{"formula": "rearranged form of bare β-Si3N4(0001), after adsorbing 18.7 H per nm²", "case": "reaction 1/2 H2(g) → H(surface), 1.50 nm² cell", "xc": "r2SCAN+rVV10", "remark": "not checked against measurements; a rebuilt layer, which a real surface needn't reach; its edge-sharing tetrahedra may be unusually reactive", "average ΔE of reaction over the coverage range from zero to the present coverage [eV]": -0.75, "mean differential reaction energy over the coverage step from 12.0 per nm² to this coverage [eV]": 0.23}
{"formula": "EtOH adsorbed on hydroxylated tetragonal SrTiO3(001), SrO-ended, with 3.3 OH that bridge two Sr and 3.3 lattice OH per nm²", "case": "coverage 0.83 per nm², reacted: split into C2H5O (on Sr) and H (on O), 1 O-H bond opened", "xc": "r2SCAN+rVV10", "remark": "not checked against measurements; the real surface's reconstruction is left out; the surface is metastable, as it has a lower form; other products may be lower", "E_ads for reactive adsorption from the gas phase (negative if exothermic) [eV]": -1.22}
{"formula": "a-In–Ga–Zn–O with cation ratio In:Ga:Zn = 5:1:6", "case": "O atom (neighbours Zn at 1.91 Å (which has 5 O), Zn at 1.93 Å (5 O), Zn at 1.95 Å (5 O), Ga at 2.08 Å (5 O); 3.65 Å from the defect) at an O vacancy holding one H (charge +1; as H on metal; the missing O was bonded to 2 In and 2 Zn; nearest metals Zn at 2.0 Å, In at 2.1 Å, In at 2.1 Å, Ga at 3.7 Å and Ga at 3.7 Å)", "xc": "r2SCAN meta-GGA", "remark": "such values missed their lab check; a learned potential made the glass; includes a lasting rearrangement of the glass", "¹⁷O C_Q [MHz]": -2.49, "asymmetry parameter η of the electric field gradient tensor": 0.48}
{"formula": "GaN", "case": "La-on-Ga substitution, q = +1, S = 1/2, no electron-phonon scattering, orientational average", "xc": "PBEsol (partly with r2SCAN force constants) + T-matrix and Boltzmann transport", "remark": "the same calculation in r2SCAN missed its lab check on dopants that give free carriers; the defect's scattering is probably a little low; leaves out scattering by the defect's spin or reorientation; rough, as its electronic state depends on the k-points; sensitive to a small gap between the defect's levels", "defect concentration nd that lowers κL by 10% at room temperature [cm^-3]": 1.5e+18, "defect concentration nd that lowers κL by 50% at room temperature [cm^-3]": 3.6e+19}
{"formula": "zinc-blende CdTe", "sg": "F-43m", "case": "Ag on Cd's site next to a vacancy of Te, charge +1", "xc": "r2SCAN meta-GGA", "Te Bader charge (mean of 3 atoms, 3.4 Å from defect centre) [e]": -0.53, "Cd Bader charge (mean of 3 atoms, 4.4 Å from defect centre) [e]": 0.57, "Cd Bader charge (mean of 3 atoms, 4.8 Å from defect centre) [e]": 0.60, "Te Bader charge (mean of 2 atoms, 5.0 Å from defect centre) [e]": -0.58, "Cd Bader charge (mean of 3 atoms, 5.5 Å from defect centre) [e]": 0.60, "Te Bader charge (mean of 3 atoms, 6.2 Å from defect centre) [e]": -0.59}
{"formula": "amorphous In-Ga-Zn oxide (In:Ga:Zn = 1:2:1)", "case": "Zn atom (neighbours O at 1.93, 1.95 and 1.96 Å; H at 1.68 Å; nearest metal Ga at 3.05 Å; 1.68 Å from the defect) at an O vacancy holding one H (charge -1; as H on metal; the missing O was bonded to 2 In, 1 Ga and 1 Zn; nearest metals Zn at 1.9 Å, In at 2.3 Å, In at 2.3 Å, Ga at 2.5 Å and In at 3.4 Å)", "xc": "r2SCAN meta-GGA", "remark": "not checked against measurements; a learned potential made the glass; it may ionize in a larger cell; metals trap two of the electrons, and in HSE06 such forms are almost never as stable as charge +1; without the cell's charged background, about 0.2 eV higher per unit of positive charge; with the core hole its sign may differ", "Zn 1s binding energy shift without final-state effects, relative to the Zn average in the defect-free film [eV]": 0.40, "defect-induced initial-state shift in the Zn 1s binding energy of the same atom [eV]": 0.55}
{"formula": "amorphous In-Ga oxide (In:Ga = 1:5)", "case": "O atom (bonded to 3 Ga; 3.88 Å from the defect) at an O vacancy (charge 0; the missing O was bonded to 3 Ga; nearest metals Ga at 1.7 Å, Ga at 2.2 Å, Ga at 2.2 Å, Ga at 3.4 Å and Ga at 3.5 Å)", "xc": "r2SCAN meta-GGA", "remark": "not checked against measurements; a learned potential made the glass; includes a lasting rearrangement of the glass; with the core hole its sign may differ", "O 1s binding energy shift without final-state effects, relative to the O average in the defect-free film [eV]": -0.30, "defect-induced initial-state shift in the O 1s binding energy of the same atom [eV]": -0.09}
{"formula": "monoclinic HfO2", "sg": "P21/c", "case": "S on O's site next to Sc on Hf's site, in its lowest form at each charge", "xc": "HSE06 hybrid DFT", "remark": "its two charges lie on unlike sites or axes; not checked against measurements", "thermodynamic transition level ε(+3/+1) relative to the valence band maximum at a hydrostatic volumetric strain of -1.5% [eV]": 1.727, "thermodynamic transition level ε(+3/+1) relative to the valence band maximum at a hydrostatic volumetric strain of +1.5% [eV]": 1.740, "(+3/+1) charge transition level above the VBM at -2% biaxial strain in the (001) plane [eV]": 1.764, "(+3/+1) charge transition level above the VBM at +2% biaxial strain in the (001) plane [eV]": 1.779, "defect level E(+3/+1) − Ev, uniaxially stressed along [100] to -1% strain [eV]": 1.749, "defect level E(+3/+1) − Ev, uniaxially stressed along [100] to +1% strain [eV]": 1.698}